First-principles data

| crystal | space group | case | functional | remark | result |
|---|---|---|---|---|---|
| orthorhombic Pt3PdSe4 | Cmmm, #65 | - | r2SCAN+rVV10 | - | bulk modulus 114 GPa |
| tetragonal GdLa2O4Cl | P4/mmm, #123 | - | r2SCAN+rVV10 | - | volume 18.2 Å³ per atom |
| Mg3TeS2 | Cc | - | r2SCAN+rVV10 | - | density 2.86 g/cm³; cohesive energy 3.76 eV/atom |
| K2Cr4O13 | C2 | gap: HSE06, wavelength: 589, thickness: 500 | r2SCAN with independent particles and HSE06's gap, at 589 nm | - | refractive index at 589 nm, if that lies below the direct gap 1.99; birefringence at 589 nm, if that lies below the direct gap 0.095 |
| Pd5PbTe2 | I4/mmm | - | r²SCAN | - | formation energy -0.35 eV per atom |
| orthorhombic CuAgTl2Te2 | Pmc21, #26 | - | r2SCAN+rVV10 | - | volume 25.8 Å³ per atom |
| orthorhombic FeY3O6 | Cmc21, #36 | - | r²SCAN | - | net magnetic moment 0.50 μB per atom |
| monoclinic Pt3BrCl5 | C2/m, #12 | - | r2SCAN+rVV10 | - | volume 24.0 Å³ per atom |
| double perovskite InCuCs2Br6 | - | - | HSE | - | calculated least direct gap 0.41 eV |
| BaCoN | Pnma | - | r²SCAN | the magnetic order is undecided | largest atomic moment 1.54 μB; magnetisation 0.33 T; size of the spin polarisation at Fermi level 54 %; lead of parallel spins over the best other order 3 meV per magnetic atom |
| KLi2F3 | Immm | - | r²SCAN | - | formation energy -3.08 eV per atom |
| Ba(OH)Cl | Pnma | - | r2SCAN+rVV10 | - | volume 17.7 Å³ per atom |